Calculated properties

formula  space group  method  cell volume per atom [Å³ per atom]
CdSc₃C  Pm3̄m  r2SCAN meta-GGA  18.9